Simulation summary

We ran GFN1-xTB (tight binding) on GeSi2N4 (Pm) (remark: doubtful) and found that its average electron effective mass is 1.32 m_e.
We ran PBE+D3(BJ) on SiS2-type BeBr$_{2}$ and found that its minimum optical phonon frequency ω$_{min}$ at the Γ point (imaginary modes negative) is 50.60 cm-1, its mean electronic dielectric constant ε$_{∞}$ is 3.121 and its polarization-averaged long-wavelength refractive index is 1.767.